| Formula | Space group | Method | Remark | ΔE_f [eV per atom] |
|---|---|---|---|---|
| weberite-type Y3TaO7 | C222_1 | MACE-MPA-0+D3(BJ) (machine-learned potential) | - | -3.63 |
| LaRhSn2 | Cmcm | SevenNet-l3i5 (machine-learned potential) | - | -0.77 |
| Ag2CuNTe4 | P-42_1m | GGA-PBEsol | - | 0.33 |
| Hf3RuPd2 | P4/mmm | PET-OMat-S (machine-learned potential) | - | -0.68 |
| SrPd4Si4 | I4/m | r²SCAN | - | -0.66 |
| Sc4C3 | I-43d | PET-OMat-S (machine-learned potential) | - | -0.52 |
| ordered RbCl0.8I0.2 | C2/m | r²SCAN | - | -2.13 |
| P8Se11S | P1 | r2SCAN+D3(BJ) | - | -0.08 |
| CaMg11Pd | C2/m | GGA-PBEsol | - | -0.13 |
| ordered Sr0.5Ca0.5Te2 | P4/nbm | GGA-PBEsol | - | -1.10 |
| ordered InP0.5As0.5 | P-6m2 | MS-B86bl | doubtful: it includes the strain energy of another functional's geometry | 0.06 |
| L10 VRh | - | GGA-PBEsol | - | -0.38 |
| Cu2MoSe4 | P-42m | LDA | doubtful: it includes the strain energy of another functional's geometry | -0.28 |
| Ru2Te3 | R-3 | r²SCAN | - | -0.16 |
| Sr2VN3 | C2/c | MACE-MPA-0 (machine-learned potential) | - | -1.16 |
| Li5Cu | Amm2 | HSE | - | 0.02 |